r2SCAN+rVV10 predicts that a (1 0 1) slab of monoclinic Sc2Te (space group C2/m, #12) has a work function of 3.1 eV.
HSE predicts that MgMnGeO4 (space group Pnma) has a volume of 12 Å³/atom.